DFT results

| formula | case | theory | remark | result |
|---|---|---|---|---|
| N2H4* → 2 NH2* on Rh(111) with 1.9 EtCp/nm² preadsorbed | 1.57 nm² surface supercell | RPBE//rev-vdW-DF2 | any barrier to entering the layer is left out | TS energy vs. gas-phase reactant 0.28 eV |
| the reaction MoO2(acac)2* → MoO2(CH3C(O)CC(CH3)O)(acac)* + H* on Mo(110) precovered with 4.6 H per nm² | 1.75 nm² cell, acac: acetylacetonate | rev-vdW-DF2 | this method missed its lab check on clean surfaces' barriers | TS energy vs. gas-phase reactant -5.26 eV; coverage-induced shift of the transition-state energy from its clean-surface value, both relative to the gas phase 0.15 eV |
| CH3OH* → CH3O* + H* on Ir(111) with 1.9 hfac ligands per nm² preadsorbed | 1.61 nm² cell, hfac: hexafluoroacetylacetonate | rev-vdW-DF2 | this method missed its lab check on clean surfaces' barriers; the barrier may be too high, as the path starts above the reactants' lowest state; any barrier to entering the layer is left out | TS energy vs. gas-phase reactant 0.11 eV |
| reaction Ru(dmpd)2* → Ru(CH3C(CH)CHC(CH2)CH3)(dmpd)* + H* on Ru(0001) precovered with 10.1 H per nm² | 1.59 nm² cell, dmpd: 2,4-dimethylpentadienyl | optB88-vdW//rev-vdW-DF2 | the same calculation in rev-vdW-DF2 missed its lab check on clean surfaces' barriers; the search may have missed a lower arrangement of the layer; any barrier to entering the layer is left out | TS energy vs. gas-phase reactant -0.80 eV |
| reaction NiCp(NO)* → Ni(cyclo[CCHCHCHCH])(NO)* + H* on Ni-terminated δ-Ni2Si(100) (axes b < a < c) precovered with 13.4 Si per nm² | 1.05 nm² surface supercell | rev-vdW-DF2 | this method missed its lab check on clean surfaces' barriers; the surface itself rearranges | TS energy vs. gas-phase reactant -1.00 eV |
| reaction SiH3CH3* → SiH2CH3* + H* on Si-terminated PtSi(011) (axes b < a < c) precovered with 7.6 F per nm² | 1.58 nm² surface supercell | rev-vdW-DF2 | this method missed its lab check on clean surfaces' barriers; the layer has a lower arrangement that the search missed; the saddle has no imaginary mode on a rigid slab; the surface itself rearranges; counts from the reactant's rearranged layer; the top may be too high, as its layer is in a higher form than the reactant's; may include a further rebuilding of the surface; any barrier to entering the layer is left out | TS energy vs. gas-phase reactant 0.24 eV |
| reaction Ru(acac)2(CO)2* → Ru(CH3C(O)CC(CH3)O)(acac)(CO)2* + H* on Al-terminated RuAl(100) precovered with 2.5 CH3 per nm² | 1.61 nm² cell, acac: acetylacetonate | optB88-vdW//rev-vdW-DF2 | the same calculation in rev-vdW-DF2 missed its lab check on clean surfaces' barriers; the barrier may be far too high, as the path may not begin at the reactant's lowest pose; any barrier to entering the layer is left out | TS energy vs. gas-phase reactant -3.23 eV |
| Si2Cl6* → 2 SiCl3* over Si-terminated Mo3Si(110) bearing 3.0 PF3 per nm² | 1.35 nm² surface supercell | optB88-vdW//rev-vdW-DF2 | the same calculation in rev-vdW-DF2 missed its lab check on clean surfaces' barriers; the layer rearranges into a higher form than its reference, and a lower one may exist; any barrier to entering the layer is left out; only an estimate, as no saddle converged | TS energy vs. gas-phase reactant -0.18 eV |